| formula | theory | remark | result |
|---|---|---|---|
| PtCoO2(0001)/niobium-germanium(100) interface, coincidence cell 3 | r2SCAN+rVV10 | - | interfacial work of separation 6.23 J m-2; minimum interfacial distance 2.37 Å; ΔΦ (film relative to the substrate) 1.48 eV |
| cadmium germanium arsenide (110)/cadmium silicon arsenide (110) interface | r2SCAN+rVV10 | - | interfacial work of separation 1.48 J m-2; minimum interfacial distance 2.35 Å; potential step due to the interface dipole -0.00512 eV |
| lead fluoride (111)/Ge4As2Te7(0001) interface | r2SCAN+rVV10 | - | interfacial work of separation 0.349 J m-2; minimum interfacial distance 3.44 Å; potential step due to the interface dipole -0.0799 eV |
| Ru5Si3(110)/germanium(110) interface | r2SCAN+rVV10 | this method failed a lab check: work of separation | interfacial work of separation 3.28 J m-2 |
| CaAg(010)/copper zinc silicon sulfide (010) interface | r2SCAN+rVV10 | this method failed a lab check: work of separation | interfacial work of separation 0.882 J m-2 |
| P42/mnm MgF2(101) on C2/m ZnV2O6(001) | r2SCAN+rVV10 | - | interfacial work of separation 0.618 J m-2; minimum interfacial distance 2.03 Å; potential step due to the interface dipole 0.469 eV |
| barium stannate (100)/hexagonal cadmium sulfide (10-10) interface | r2SCAN+rVV10 | - | interfacial work of separation 0.873 J m-2; minimum interfacial distance 2.25 Å; potential step due to the interface dipole -1.35 eV |
| Fm-3m BaO(100) on Pbam Bi2Al4O9(010), fit 2 | r2SCAN+rVV10 | - | interfacial work of separation 0.526 J m-2; minimum interfacial distance 2.29 Å; potential step due to the interface dipole -1.07 eV |